Computed values

Ni0.233Ru0.767Al (Pm-3m), random alloy / DFT-r2SCAN / mixing energy -39.6 meV/atom / regular-solution coefficient of the mixing energy -0.443 eV per shared site / density 7.58 g cm⁻³ / relative volume deviation from Vegard's law 0.4 %
Zr<sub>0.25</sub>Ti<sub>0.75</sub> (#194), random mixed crystal / DFT-r2SCAN / mixing energy 41.8 meV/atom / regular-solution coefficient of the mixing energy 0.223 eV per shared site / density 5.17 g cm⁻³ / relative volume deviation from Vegard's law 0.6 %